Crystal & Symmetry & Functional & Energy of mixing from NaCaTlSn and LiCaTlSn in the F-43m structure [meV/atom] \\
\hline
tetragonal NaLiCa₂Tl₂Sn₂ & P4̄m2 & r2SCAN+D3(BJ)-ATM & 0.534 \\